Simulation summary

[r²SCAN] amorphous indium zinc oxide with an atomic In:Zn ratio of 1:2, O atom (bonded to 4 Zn; 3.89 Å from the defect) at an O vacancy (charge 0; the missing O was bonded to 2 In and 3 Zn; nearest metals Zn at 2.0 Å, In at 2.0 Å, Zn at 2.1 Å, In at 2.2 Å and Zn at 2.5 Å) (remark: not checked against measurements; a learned potential made the glass; it may ionize in a larger cell; with the core hole its sign may differ): initial-state contribution to the O 1s binding energy shift from the average over O atoms in the defect-free film = 0.29 eV, O 1s BE shift (initial state only, same atom, defective minus pristine) = -0.13 eV
[r2SCAN with HSE06 band edges] beta-silicon carbide, Pt_C center, with the pure elements as reservoirs (remark: not converged with the cell's size; not checked against measurements): defect formation energy at mid-gap = 2.87 eV, most stable charge state with the Fermi level at midgap = 2 e
[harmonic transition-state theory on r2SCAN+rVV10//rev-vdW-DF2] surface reaction BH_ad → B_ad + H_ad on Ir(211) in the presence of 14.6 preadsorbed F per nm², 1.09 nm² cell (remark: the same calculation in rev-vdW-DF2 missed its lab check on clean surfaces' barriers; the layer rearranges into a higher form than its reference, and a lower one may exist; an adsorbed state may be short-lived; the layer has a lower arrangement that the search missed; the layer rearranges into a lower form than its reference; the products may have a lower form, or attract): log10 of the backward rate constant in site⁻¹ s⁻¹ at 300 °C and unit coverages = 10.5
[r2SCAN+rVV10] substrate-free HfO2 film with a thickness of 8 cation layers, cut parallel to the (101) plane of the polar Pca21 crystal, polar axis c, 1×2 cell, with 3 × (OH⁻ added on the positive face and H⁺ added on the negative face) per 73 Å² cell (remark: not checked against measurements): interplanar spacing of cation planes 7 and 8, indexed from the surface the polarization points toward = 1.706 Å
[ωB97X-D3(BJ)] product complex of the gas-phase ligand exchange Ru(C2H5)Cp(CO)2 + AlI3 → RuCpI(CO)2 + Al(C2H5)I2, singlet: ΔS with respect to the free reactants at 298 K and 1 bar = -179.8 J/(mol K), sum of Hirshfeld charges on the atoms of the first reactant = 0.21 e
[PBE0-D3(BJ)/SMD//B3LYP-D4 with 12 explicit outer waters] the aqueous equilibrium [In(H2O)6]³⁺ + C7H5N2⁻ ⇌ [In(C7H6N2)(OH)(H2O)4]²⁺ + H2O, ligand, in any protonation state: benzimidazole (remark: the same calculation in ωB97M-V/SMD missed its lab check; the method's mean absolute error on like measurements is 2.2 log units): log K for binding at 25 °C = 13.9
[rev-vdW-DF2 on r2SCAN+rVV10 geometries] F-doped silicon oxide (SiOF) with 7 at.% F (amorphous Si36F8O68 model), one Kr atom, at one cell's bottleneck, in a ring of 11 Si and 11 O atoms, centred 1.65 Å from the nearest atom of the undisturbed glass, closest contact Kr to F 2.71 Å (remark: not checked against measurements; the glass is a bond-switching model): activation energy of permeability (peak of the lowest-barrier path across the glass, gas-phase reference) = 1.42 eV, energy barrier for diffusion along the easiest path through the glass (highest point minus lowest-energy site) = 1.67 eV
[r2SCAN+rVV10] Sc,Ta co-doped antipolar orthorhombic Pbca ZrO2 with 6.25% Sc and 6.25% Ta on the cation sites, stress-free, one quasi-random Zr28Sc2Ta2O64 cell: CN_eff(Sc) = 6.8, mean interatomic distance from Sc to its bonded neighbors = 2.167 Å, CN_eff(Zr) = 6.8, mean interatomic distance from Zr to its bonded neighbors = 2.147 Å, CN_eff(Ta) = 6.8, mean interatomic distance from Ta to its bonded neighbors = 2.051 Å
[transition-state theory on rev-vdW-DF2//r2SCAN+rVV10] hydroxylated monoclinic ZrO2(-111) facet bearing 4.5 bridging OH groups per square nanometer, reaction OH* + aniline → NHPh* + H2O, 1.33 nm² cell, gas at 10 Pa (remark: this method missed its lab check on sticking probabilities): decadic logarithm of the reaction probability per incident molecule at 250 °C = -2.3
[r²SCAN] tantalum disilicide (P6_222, no. 180), Si_i center, in an open site, not as a dumbbell, lowest such form found: point-defect relaxation volume from a 162-site supercell calculation = 17.8 Å³
[r2SCAN on r2SCAN+rVV10 geometries] bare (111)-oriented rhodium surface, surface Rh atom (bonded to 9 Rh, and to C of the adsorbate; 0.1 Å above the adsorbate-free surface's top heavy atom; one of 6 alike) beside reacted Mo(CO)6 (split into C4MoO4 (on Rh) and 2 × CO (on Rh)), coverage 1.01 per nm² (remark: other products may be lower): ground-state Bader charge of Rh = 0.06 e, Bader charge on core-ionised Rh, counting the hole's positive charge = -0.07 e, range of initial-state Rh 3d5/2 core-level shifts among like atoms (max − min) = 0.14 eV
[r2SCAN+rVV10] HCl/anatase-TiO2(101) (coverage 3.4 nm⁻², clean starting surface), 1.16 nm² cell: mean net atomic charge (Bader) of added H with 1 O neighbors = 0.63 e, average H-O distance for added H with 1 bonded O neighbors = 0.966 Å
[r²SCAN] amorphous multicomponent oxide with In, Ga and Zn cations in a mole ratio of 4:1:1, O atom (bonded to 1 In, 1 Ga and 2 Zn; 3.20 Å from the defect) at an O vacancy holding one H (charge +1; as H on metal; the missing O was bonded to 3 In and 1 Zn; nearest metals In at 2.0 Å, In at 2.2 Å, Zn at 2.3 Å, In at 2.4 Å and Zn at 3.2 Å) (remark: not checked against measurements; a learned potential made the glass; without the cell's charged background, about 0.2 eV higher per unit of positive charge; with the core hole its sign may differ): initial-state contribution to the O 1s binding energy shift from the average over O atoms in the defect-free film = 0.02 eV, O 1s BE shift (initial state only, same atom, defective minus pristine) = 0.14 eV
[HSE] bixbyite indium(III) oxide, Mg_i center, charge +2: Mg self-force constant along the softest principal axis = 10.5 eV/Å², middle eigenvalue of the on-site force-constant matrix of Mg = 10.5 eV/Å², on-site IFC of Mg (stiffest axis) = 12.1 eV/Å²
[r²SCAN] an O vacancy with added 2 H near the interface of amorphous Al2O3 on amorphous In3GaZn2O8, 2.6 Å into the amorphous In3GaZn2O8 from interface 1 (remark: one site in one model; a metastable level in HSE06; the glass itself may hold the carrier; the passivant doesn't stay bonded at the defect; includes a wider rearrangement of the stack; the same calculation in HSE06 missed its lab check): trap energy ET − EV for the +3/+2 transition, with respect to the a-In3GaZn2O8 valence band = 0.77 eV
[r2SCAN on HSE06 geometries] β-silicon nitride (P6_3/m, no. 176), Mg_Si-V_N associate, charge -2, spin 1/2, on the N site with 3 Si at a mean 1.73 Å, about Cs symmetry, nucleus: N with 2 Si at 1.66 Å and 1 Mg at 2.00 Å, 3.05 Å from the atom with the most spin (remark: the sign means little, as η is near 1): quadrupolar coupling constant CQ for nitrogen-14 = -1.49 MHz